{"formula": "Ti2AgCu", "sg": "No. 99", "xc": "LDA", "near-Fermi-level density of states (DOS, window half-width ≈ 0.4 eV) [states/eV per atom]": 0.635}
{"formula": "Nb2Ta4Mo3", "sg": "No. 164", "xc": "PBEsol", "E_f [eV atom⁻¹]": -0.10}
{"formula": "Pd6CuAu2Zn3", "sg": "No. 65", "xc": "r2SCAN", "longitudinal sound velocity vl (polycrystalline) [km/s]": 4.285, "speed of sound (shear waves, polycrystal) [km/s]": 1.947, "θD^el [K]": 267.2}
{"formula": "MoGeO2", "sg": "No. 12", "case": "with the lattice vectors of MoSnO2", "xc": "LDA+U", "calculated band gap [eV]": 0.00}
{"formula": "MgZnGeO4", "sg": "No. 74", "xc": "r2SCAN", "electron effective mass [m_0]": 0.29}
{"formula": "YZrAs2", "sg": "No. 166", "xc": "r2SCAN", "E_f [eV atom⁻¹]": -1.57}
{"formula": "SrN6", "sg": "No. 70", "xc": "B3LYP+SOC", "calculated band gap [eV]": 5.30}
{"formula": "Y2AsBi", "sg": "No. 129", "xc": "HISS", "lowest ω_opt(Γ) (< 0 if imaginary) [cm^-1]": -48.40}
{"formula": "BaTiS3", "sg": "No. 12", "xc": "HSEsol", "calculated band gap [eV]": 0.29, "experimental value": "BaTiS3 (hexagonal, P63cm): band gap = 0.3 eV (approximate value)"}
{"formula": "MoNi", "sg": "P4/mmm", "xc": "HISS", "near-Fermi-level density of states (DOS, window half-width ≈ 0.2 eV) [states/eV per atom]": 0.625, "mean Fermi velocity ⟨vF⟩ [10⁵ m/s]": 5.601, "Voigt–Reuss–Hill shear modulus [GPa]": 116.2, "Young's modulus E in the Hill approximation [GPa]": 306.1, "elastic stiffness c11 [GPa]": 540.2, "elastic stiffness c12 [GPa]": 109.5}
{"formula": "IrPt2", "sg": "No. 139", "xc": "r2SCAN", "ρ(300 K) [uOhm cm]": 14.0}
{"formula": "Ni3In", "sg": "Pm-3m", "case": "+2.4% uniaxial strain along [001]", "xc": "r2SCAN", "near-Fermi-level density of states (DOS, window half-width ≈ 0.2 eV) [states/eV per atom]": 0.700, "mean Fermi velocity ⟨vF⟩ [10⁵ m/s]": 2.897, "spin polarization near EF [%]": -63.80, "maximum spin magnetic moment on a single atom [μ_B]": 0.368, "strain energy [meV atom⁻¹]": 2.818, "uniaxial stress (+ tensile, − compressive) [GPa]": 3.159}